{"formula": "orthorhombic C2N2Te3", "sg": "Pnma", "case": "under biaxial strain of +2.4% in the (100) plane", "xc": "rVV10", "theoretical VBM–CBM gap [eV]": 1.30}
{"formula": "monoclinic Al2InNSb2", "sg": "Cm", "xc": "LAK", "theoretical VBM–CBM gap [eV]": 0.00}
{"formula": "NbPt4Se8Te2", "sg": "P3m1", "case": "+2.4% biaxial strain in the (0001) plane", "xc": "HSE06+D3(BJ)", "theoretical VBM–CBM gap [eV]": 0.00}
{"formula": "tetragonal Y2O2Te", "sg": "I4/mmm", "case": "(110)-plane biaxial strain: +2%, cell clamped out of plane", "xc": "optB88-vdW", "theoretical VBM–CBM gap [eV]": 1.09}
{"formula": "tetragonal CrLaCl2F4", "sg": "I4/mmm", "case": "under biaxial strain of -1% in the (001) plane", "xc": "SOGGA11", "theoretical VBM–CBM gap [eV]": 1.32}
{"formula": "cubic BiTiBaNaO6", "sg": "F-43m", "case": "under biaxial strain of -1% in the (001) plane", "xc": "DD-RSH-CAM", "theoretical VBM–CBM gap [eV]": 3.32}
{"formula": "monoclinic TaBiSe4", "sg": "C2/m", "case": "using the BiTaS4 cell parameters", "xc": "HSE06+D3(BJ)", "theoretical VBM–CBM gap [eV]": 0.00}
{"formula": "triclinic ordered Rb0.5K0.5C", "sg": "P-1", "xc": "DFT-HSE06", "theoretical VBM–CBM gap [eV]": 4.77}